According to r2SCAN+rVV10, the reaction Si-OH + H2S → Si-SH + H2O of one molecule with one Si-OH bond in amorphous SiO₂ with one OH group per six Si atoms (Si₃₆O₇₅H₆ model) (at one 1.61 Å bond picked for a low transition state, with the attacked Si bonded to 4 O, and the leaving O to 1 H and 1 Si at an angle of 119° to the bond, in the product) (remark: the glass is a bond-switching model) has an interatomic distance from the attacked Si center to the S of the reacting molecule of 2.10 Å.